At the rev-vdW-DF2 level, a two-dimensional (2D) nanosheet of r-BN (3-layer stack) shows a cleavage energy of 0.39 J m⁻².